First-principles data

tetragonal Al<sub>2</sub>La<sub>3</sub>N<sub>3</sub> in I4/mmm, no. 139
functional: a learned potential, on a structure that the potential relaxed and DFT didn't
volume after relaxation with a machine-learning interatomic potential instead of DFT: 17.99 Å³ per atom
MLIP formation energy (MLIP-relaxed structure, no DFT relaxation): -1.100 eV/atom
energy relative to competing phases from a machine-learning potential, on a geometry optimized with the potential but not with DFT: 153 meV atom⁻¹

cubic Ca<sub>3</sub>Ge<sub>13</sub>Ir<sub>4</sub> in Pm-3n, no. 223
functional: r2SCAN meta-GGA
G-modulus: 61 GPa
elastic modulus: 155 GPa

orthorhombic CeClTe in Pnma, no. 62
functional: r²SCAN+rVV10
calculated bandgap energy: 0.93 eV

HgGaO2 in C2/m
functional: r2SCAN meta-GGA
V/N: 13.6 Å³ per atom